An O atom (bonded to 1 In, 1 Ga and 2 Zn at 1.89 to 2.42 Å) in low-density non-crystalline InGaZnO4 (mass density 5.53 g/cm³) (non-defective cell, melt-quench realization 1) was studied in r²SCAN (remark: such values missed their lab check; a learned potential made the glass), where its ¹⁷O quadrupole coupling C_Q (eQV_zz/h) equals -3.08 MHz and its quadrupolar asymmetry parameter ηQ equals 0.82.